Simulation summary

Crystal	Symmetry	System	Theory	Result
ZnAlSbTe	P3m1	-	G0W0 from HSE06	min. E_g^dir (G0W0, HSE06 start) 1.83 eV; difference between the lowest direct and fundamental band gaps (E_dir − E_g) from G₀W₀ on top of HSE06 0.00 eV
erbium sulfide (Er2S3)	Pnma, No. 62	-	a photovoltaic cell's simulation (drift-diffusion, with HSE06's gap and AMSET on r2SCAN's bands)	optical-to-electrical conversion efficiency under 450 nm laser irradiation 28.0 %; fill factor under 450 nm laser illumination 82 %; J_sc/P_in (450 nm laser) 352 mA/W; open-circuit voltage (V_OC) at a laser wavelength of 450 nm 0.97 V
Fe2MnGa intermetallic	I4/mmm, No. 139	(1 0 0) slab	DFT (r2SCAN)	E_surf 1.70 J/m^2
magnesium beryllium telluride (MgBeTe2)	I-42d, No. 122	-	r2SCAN+U	total magnetic moment per atom 0.00 μB/atom
yttrium gallium nitride (YGa3N4)	Cm, No. 8	(1 0 -1) slab	DFT (r2SCAN)	E_surf 1.31 J/m^2
6H-BaFeO3 (11-22) surface	-	-	DFT (r2SCAN)	E_surf 1.00 J/m^2
aluminum niobium oxide (AlNbO4)	C2/m, No. 12	(2 0 1) slab	DFT (r2SCAN)	E_vac − E_VBM 7.35 eV
thallium chromium telluride (TlCrTe2)	P-3m1, No. 164	-	DFT (r2SCAN)	shear modulus 21 GPa; tensile modulus 53 GPa
titanium niobium oxide (TiNb3O6)	R-3, No. 148	-	hybrid DFT (HSE06)	calculated minimum direct band gap 1.53 eV
scandium indium selenide (ScIn3Se6)	R3, No. 146	-	DFT (r2SCAN)	mean atomic volume 25.5 Å³/atom
Au2RhIn intermetallic	P4/mmm, No. 123	(1 1 1) slab	DFT (r2SCAN)	work function φ 4.79 eV
HgAs2O6	P-31m, No. 162	-	AFQMC on cohesion (against r2SCAN)	auxiliary-field quantum Monte Carlo correction to the cohesive energy 0.07 eV atom⁻¹
rubidium gold selenide (Rb6Au2Se)	Immm, No. 71	(1 1 0) slab	r2SCAN+rVV10	E_surf 0.20 J/m^2
Ti3Mo3B4	Amm2	(102) surface	DFT (r2SCAN)	E_surf 3.23 J/m^2
scandium manganese aluminum germanide (ScMn6AlGe5)	P-6m2, No. 187	-	DFT (r2SCAN)	mass density 6.68 g cm⁻³; E_compound − E_competing phases 26 meV/atom; crystal binding energy relative to isolated atoms 3.86 eV atom⁻¹; electronic density of states at the Fermi level N(E_F) 0.44 per eV per atom
GaSbO4	I4_1md, No. 109	-	DFT (r2SCAN)	total magnetic moment per atom 0.00 μB/atom